We ran HSE on a neutral Hf-on-Zr antisite defect ($\mathrm{Hf_{Zr}}$) (site 1 of 2) in C$_{4}$HfMoZr$_{2}$ (No. 160) (32-atom host supercell) and found that its electronic DOS in a window of about ±0.4 eV centered on the Fermi energy is 0.171 states/eV per atom.
When the (100) surface of Ca2CuFeO3Se (P4/nmm) (7.6 Å film) is calculated with HSE (remark: doubtful: it includes the strain energy of another functional's geometry), the surface energy σ is 0.8 J/m^2.
When a neutral Ru-on-Al antisite (site 3 of 6) in WRuCu2Al6 (Amm2) (30-atom cell, from the pure elements) is calculated with HSE (remark: doubtful: it includes the strain energy of another functional's geometry), the defect formation enthalpy ΔH$_{f}$ is -0.9 eV.
We ran HSE on Cu$_{3}$Ga$_{9}$In$_{2}$La$_{6}$Zn$_{10}$ (No. 3) (well-separated dopants) (remark: doubtful: it includes the strain energy of another functional's geometry) and found that its defect–defect interaction energy (negative if attractive) is 0.219 eV.
When a (001)-oriented Co$_{7}$Nb$_{2}$ surface (No. 12) (11.7 Å thin film) is calculated with HSE (remark: doubtful: the cells may be in different spin or electronic states, so their differences needn't come from the stated change), the electronic DOS in a window of about ±0.2 eV centered on the Fermi energy is 0.368 states/eV per atom and the spin polarization ratio near the Fermi energy is 3.49 %.
When Ag$_{3}$Au$_{3}$In$_{4}$Pd$_{3}$Sn$_{2}$ (No. 146) is calculated with PET-OMat-S (machine-learned potential) (remark: doubtful: the cell and its end members may not have kept one structure), the formation energy referenced to the P3m1 phases of PdAuAgSn$_{2}$ and PdAuAgIn$_{2}$ is -8.900 meV atom⁻¹.
We ran HSE on Ag$_{2}$FeS$_{2}$Se$_{2}$Sn (No. 7) (remark: not the ground state) and found that its net spin moment is 0.5 μ_B/atom.
We ran revTPSS on AgF$_{2}$H (No. 166) (remark: doubtful: it includes the strain energy of another functional's geometry) and found that its formation energy per atom is -1.1 eV atom⁻¹.